Calculated properties

At the mTASK level, a film, in (001) orientation, of Pd₃AuSn (about 9 Å thick (on the ordered crystal's own axes)) shows a vacuum work function of 4.42 eV.
According to HSE12, Sn₅BiSe₆(010) (C2/m, monoclinic) (6.2 Å film) (remark: doubtful) has a vacuum work function of 4.06 eV.
According to GGA-PBEsol, Hf₄CN₃(10-10) (P-3m1, trigonal) (10.9 Å film) has a vacuum work function of 3.48 eV.
At the r2SCAN meta-GGA level, Ta₄AuC₂As(11-20) (P-6m2, hexagonal) (8.1 Å film) shows a vacuum work function of 4.18 eV.
At the HISS level, the (110) surface of Pt3Sn2 (Pnma) (8.9 Å film) shows a vacuum work function of 4.79 eV.
At the r2SCAN meta-GGA level, a film, in (110) orientation, of Sr₄Mg₃Ag (about 11 Å thick (on the ordered crystal's own axes), with Ca for the outermost Sr) shows a vacuum work function of 2.91 eV.
At the GGA-PBEsol level, the (010) surface of SrCaAuZn (Amm2) (4.3 Å film) shows a vacuum work function of 2.62 eV.
According to HSE03, the (110) surface of RuFeIr4 (Pmmm) (6.5 Å film) (remark: doubtful) has a vacuum work function of 5.18 eV.
At the HSE12s level, Pd₆Ag₂B(111) (Fm-3m, cubic) (13.9 Å film) shows a vacuum work function of 4.71 eV.
At the r²SCAN+D3(BJ)-ATM+SOC level, Mg₃WN₃(001) (Cmcm, orthorhombic) (6.6 Å film) shows a vacuum work function of 3.31 eV.
According to SCAN, a (100)-oriented surface of niobium diarsenide (NbAs₂) (C2/m, monoclinic) (16.3 Å film) has a vacuum work function of 4.90 eV.
At the GGA-PBEsol level, rock-salt thorium monocarbide(001) (Fm-3m, cubic) (13.2 Å film) shows a vacuum work function of 2.88 eV.
At the HSE06 hybrid DFT level, the (010) surface of MgAu3Zn4 (C2/m) (5.5 Å film) shows a vacuum work function of 4.21 eV.
According to GAM, a film, in (11-20) orientation, of Ba₂PdGe (about 9 Å thick (on the ordered crystal's own axes), with Pt for the outermost Pd) has a vacuum work function of 2.68 eV.
According to HSE06 hybrid DFT, Ba₂AuSi(11-20) (R3m, rhombohedral) (4.4 Å film) has a vacuum work function of 2.45 eV.
According to HSE06 hybrid DFT, the (100) surface of RbO8 (C2/m) (7.0 Å film) has a vacuum work function of 5.29 eV.